First-principles data

Within r2SCAN+rVV10, rhombohedral ThGeOTe2 (#166) is found to have a magnetic moment of 0.00 μB per atom. Within DFT (r2SCAN), rhombohedral LiVNi4Ga4 (#166) is found to have a magnetic moment of 0.00 μB per atom. rhombohedral LiCuCr2O6 (#146) was studied in DFT (r2SCAN), where its magnetic moment equals 0.20 μB per atom. triclinic SrPb2(PF6)F5 (#1) was studied in DFT (r2SCAN), where its magnetic moment equals 0.00 μB per atom. TlBF4 (F-43m) was studied in DFT (PBE), where its magnetic moment equals 0.00 μB per atom. Within DFT (r2SCAN), triclinic Li3FeH7 (#1) is found to have a magnetic moment of 0.00 μB per atom. KNiTeO6 (P312) was studied in r2SCAN+rVV10, where its magnetic moment equals 0.11 μB per atom. CaAl2O4 (P-1) was studied in DFT (r2SCAN), where its magnetic moment equals 0.00 μB per atom. Within r2SCAN+D4, C12N8S2 (Cmcm) is found to have a magnetic moment of 0.00 μB per atom. rhombohedral Rb2CuInBr6 (#146) was studied in HSEsol, where its magnetic moment equals 0.00 μB per atom. hexagonal KMnCl3 (#182) was studied in r2SCAN+U, where its magnetic moment equals 0.00 μB per atom. tetragonal BaLaMgTaO6 (#82) was studied in hybrid DFT (HSE06), where its magnetic moment equals 0.00 μB per atom. Within DFT (r2SCAN), orthorhombic Sn2P2O7 (#43) is found to have a magnetic moment of 0.00 μB per atom. monoclinic BeB2O4 (#15) was studied in r2SCAN+rVV10, where its magnetic moment equals 0.00 μB per atom. orthorhombic RbTiBr3 (#63) was studied in r2SCAN+rVV10, where its magnetic moment equals 0.00 μB per atom. Within r2SCAN+rVV10, orthorhombic KNaTe (#62) is found to have a magnetic moment of 0.00 μB per atom. Within r2SCAN+rVV10, tetragonal K3Ag2Te6 (#139) is found to have a magnetic moment of 0.00 μB per atom. trigonal CoPO4 (#152) was studied in r2SCAN+U, where its magnetic moment equals 0.00 μB per atom. tetragonal Li8LaSi4 (#139) was studied in DFT (PBE), where its magnetic moment equals 0.00 μB per atom. YRhSi (I41md) was studied in DFT (r2SCAN), where its magnetic moment equals 0.00 μB per atom. rhombohedral Fe3GaF12 (#167) was studied in DFT (PBEsol), where its magnetic moment equals 0.00 μB per atom. Within r2SCAN+U, CuCo3O4 (Cmce) is found to have a magnetic moment of 0.00 μB per atom. BaSeS (P4/mbm) was studied in DFT (r2SCAN), where its magnetic moment equals 0.00 μB per atom. Cs5GdO4 (I-4) was studied in DFT (PBE), where its magnetic moment equals 0.70 μB per atom.